DFT results

Calculations on G-La$_2$Si$_2$O$_7$(001) surface (terminated by 2 O over La and SiO) with r²SCAN yield a theoretical E$_g$(surface) of 4.14 eV.

With r2SCAN+U, we obtain for NiSeO$_3$(110) surface (space group Pnma) (terminated by half a plane of Se$_2$O$_2$ over O) a theoretical E$_g$(surface) of 2.85 eV.

Calculations on WTeO$_6$(10$\bar{1}$1) surface (space group R$\bar{3}$) (terminated by half a plane of Te over O) with r²SCAN yield a theoretical E$_g$(surface) of 1.56 eV.

Calculations on C$_{18}$H$_{28}$Cl$_4$N$_4$O$_{10}$S$_2$Zn(010) surface (space group P$\bar{1}$) (terminated by 2 H (out of 3 H) over H (out of 3 H) and H) with r2SCAN+rVV10 yield a theoretical E$_g$(surface) of 3.63 eV.

Calculations on betaII-FeLi$_2$SiO$_4$(120) surface (terminated by Li over FeO, half a plane of O and LiO) with r2SCAN+U yield a theoretical E$_g$(surface) of 2.97 eV.

With r²SCAN, we obtain for the (10-10) surface of CaP (space group P-62m) (ending in Ca over 2 P, Ca and Ca2P2) a theoretical E$_g$(surface) of 0.29 eV.

With r²SCAN, we obtain for La$_3$BO$_3$N$_2$(101) surface (space group Pnma) (terminated by LaN over O) a theoretical E$_g$(surface) of 1.50 eV.

Calculations on the (010) surface of Ba2ZnO3 (space group C2/c) (ending in half a plane of Zn4O2 over Ba2O3) with r²SCAN yield a theoretical E$_g$(surface) of 2.56 eV.

With r²SCAN, we obtain for TaPdBa$_4$O$_8$(010) surface (space group Cmmm) (terminated by 2 O over 2 Ba) a theoretical E$_g$(surface) of 0.94 eV.

With r2SCAN+U, we obtain for Co$_3$Mg$_2$O$_8$(001) surface (space group P$\bar{1}$) (terminated by Mg over 4 O) a theoretical E$_g$(surface) of 1.26 eV.

With r²SCAN, we obtain for scheelite-type VYO$_4$(101) surface (terminated by Y over O) a theoretical E$_g$(surface) of 3.17 eV.

With r2SCAN+rVV10, we obtain for the (-111) surface of BaSb2F12 (space group P-1) (ending in F over half a plane of F, F, Sb, F, 2 F and Ba) a theoretical E$_g$(surface) of 5.71 eV.

Calculations on CaF$_2$(111) surface (space group Fm$\bar{3}$m) (terminated by F over Ca) with r²SCAN yield a theoretical E$_g$(surface) of 7.75 eV.

Calculations on the (010) surface of CsSCN (space group Pnma) (ending in CsSCN over CsSCN) with r2SCAN+rVV10 yield a theoretical E$_g$(surface) of 4.65 eV.

Calculations on double perovskite MnCoY$_2$O$_6$(10$\bar{1}$) surface (terminated by O over O and O) with r2SCAN+U yield a theoretical E$_g$(surface) of 1.07 eV.

With r²SCAN, we obtain for the (001) surface of Pr2SiO4(CN2) (space group P-1) (ending in ON over Pr) (remark: 4f levels left out) a theoretical E$_g$(surface) of 4.11 eV.

With r²SCAN, we obtain for GaCaLiN$_2$(010) surface (space group P2$_1$/c) (terminated by CaGaN over LiN) a theoretical E$_g$(surface) of 2.17 eV.

With r2SCAN+rVV10, we obtain for the (10-1) surface of Ba2TiSe4 (space group P21/m) (ending in Ba over Se) a theoretical E$_g$(surface) of 2.16 eV.

Calculations on the (001) surface of ScOCl (space group Pmmn) (ending in Cl over Sc) with r2SCAN+rVV10 yield a theoretical E$_g$(surface) of 4.78 eV.

With r²SCAN, we obtain for Tl$_2$PbCuN$_6$O$_{12}$(010) surface (space group Fmmm) (terminated by half a plane of Tl$_2$O$_4$ over N) a theoretical E$_g$(surface) of 0.14 eV.

With r²SCAN, we obtain for CuLaTeS(010) surface (space group P2$_1$/c) (terminated by S over Cu) a theoretical E$_g$(surface) of 0.68 eV.

Calculations on MoInO$_4$(111) surface (space group Cmmm) (terminated by O over O and InMo) with r2SCAN+U yield a theoretical E$_g$(surface) of 1.40 eV.

Calculations on the (01-12) surface of In3CrF6 (space group R-3) (ending in In over F) with r2SCAN+U yield a theoretical E$_g$(surface) of 1.51 eV.

Calculations on La$_3$ONSe$_2$(20$\bar{1}$) surface (space group C2/m) (terminated by O over La) with r²SCAN yield a theoretical E$_g$(surface) of 2.18 eV.

With r2SCAN+rVV10, we obtain for SrBa$_2$Sb$_2$(010) surface (space group P2$_1$/c) (terminated by Ba over Ba and Sr) a theoretical E$_g$(surface) of 1.37 eV.

Calculations on Sr$_3$Te$_2$S(10$\bar{1}$1) surface (space group P$\bar{3}$m1) (terminated by half a plane of Sr over Te, Sr and S) with r2SCAN+rVV10 yield a theoretical E$_g$(surface) of 1.84 eV.

Calculations on the (001) surface of La(H2PO2)3 (space group P-1) (ending in O over H2P and H) with r²SCAN yield a theoretical E$_g$(surface) of 5.00 eV.

With r²SCAN, we obtain for AlMg$_2$AgS$_4$(001) surface (space group I$\bar{4}$2m) (terminated by half a plane of Mg over 2 S) a theoretical E$_g$(surface) of 2.30 eV.

With r²SCAN, we obtain for ST12 Ge(100) surface (terminated by Ge over Ge, Ge and Ge) a theoretical E$_g$(surface) of 0.19 eV.

Calculations on hexagonal CdSe(11$\bar{2}$0) surface (terminated by CdSe over CdSe) with r2SCAN+rVV10 yield a theoretical E$_g$(surface) of 1.09 eV.

With r²SCAN, we obtain for Cu$_2$Ag$_2$O$_3$(112) surface (space group I4$_1$/amd) (terminated by half a plane of AgCuO$_2$ over AgCuO) a theoretical E$_g$(surface) of 0.50 eV.

With r2SCAN+U+rVV10, we obtain for O1-NiO$_2$(0001) surface (terminated by O over Ni) a theoretical E$_g$(surface) of 1.49 eV.